Computed values

When TiNb₂Mo₆ (#162) is calculated with r²SCAN+rVV10 (remark: doubtful: it includes the strain energy of another functional's geometry), the formation energy per atom is -0.1 eV/atom.